Calculated properties

Formula & Symmetry & Case & Theory & Remark & Result \\
\hline
ZrAl3-type MnPd3 & - & Mn/Pd site exchange, charge: 0 & DFT-r2SCAN & - & defect formation energy E_form of a closely spaced antisite pair 0.31 eV \\
La3B2N4 & Immm & (100) surface, La3B2N4-terminated, with La3B2N4 beneath & DFT-r2SCAN & - & electron work function 3.01 eV \\
CuGa2AsTe2 & I-4m2 & Mg replacing Ga & DFT-HSE06 & - & transition level ε(0/−) measured from the VBM 0.03 eV; transition level ε(0/−) measured down from the CBM 0.91 eV \\
Mg5CdS6 (magnesium cadmium sulfide) & C2/m & Al replacing Mg, Wyckoff site 2a, x = 0, y = 0, z = 0 & r2SCAN with HSE06 band edges & - & transition level ε(+/0) measured from the VBM 3.05 eV; transition level ε(+/0) measured down from the CBM 0.02 eV \\
6H-Ba3CaIr2O9 & C2/c & (001) surface, terminated by a half-occupied layer of BaO3, with Ir, BaO3, Ca, BaO3, Ir, BaO3 and Ir beneath & DFT-r2SCAN & - & Ir magnetic moment (topmost sites, within atomic spheres) 0.90 Bohr magnetons \\
ordered CdTe0.25Se0.75 & P-43m & (100) surface, terminated by a half-occupied layer of Cd, with TeSe beneath, from the bulk band edges & DFT-HSE06 & - & electron affinity χ 4.34 eV \\
In2Te2Se & Cc & vacant Te site, Wyckoff site 4a, x = 0.15, y = 0.28, z = 0.9 & r2SCAN+rVV10 with HSE06 band edges & further charges may be stable & N_unpaired (q = +2) 0.00; N_unpaired (q = 0) 0.00; N_unpaired (q = -1) 1; N_unpaired (q = -2) 0.00 \\
MgZnSeS & R3m & (10-14) surface, Zn-terminated, with SeS beneath and, on the other side, Mg-terminated, with SeS beneath & DFT-r2SCAN & - & average surface energy 0.70 J/m²; energy of filled surface states above the top of the valence band 0.34 eV; directionally averaged mean tensile surface stress f 0.4 N/m \\
Li5La5Si4N12 & P-4b2 & (101) surface, Li-terminated, with La, N, LiSi (out of LiLaSiN2) and N beneath and, on the other side, terminated by LaN2 (out of LiLaSiN2), with LiN beneath & DFT-r2SCAN & - & average surface energy 1.29 J/m²; energy of filled surface states above the top of the valence band 0.21 eV; offset of the empty surface band minimum below the bulk CBM 0.64 eV; directionally averaged mean tensile surface stress f 0.6 N/m \\
ScVO2(SeO3)2 & P2_1/c & N replacing O, 4e Wyckoff site, (x, y, z) = (0.5, 0.57, 0.97) & DFT-HSE06 & - & transition level ε(2+/+) measured from the VBM 0.47 eV; transition level ε(2+/+) measured down from the CBM 3.49 eV; transition level ε(+/0) measured from the VBM 0.87 eV; transition level ε(+/0) measured down from the CBM 3.08 eV; transition level ε(0/−) measured from the VBM 1.58 eV; transition level ε(0/−) measured down from the CBM 2.37 eV \\
SrLa2RhO6 (strontium lanthanum rhodium oxide) & P2_1/c & (001) surface, O-terminated, with O and SrRh beneath, from the bulk band edges & DFT-HSE06 & - & ionization potential (IP) 3.87 eV \\
α-aluminum(III) oxide & - & C replacing O adjacent to Cu at an interstitial site & DFT-HSE06 & C_O–Cu_i(+8) may not be converged; C_O(+6) may not be converged; a level of C_O–Cu_i may be missing & complex binding energy (positive if bound) for E_F at the VBM -3.84 eV \\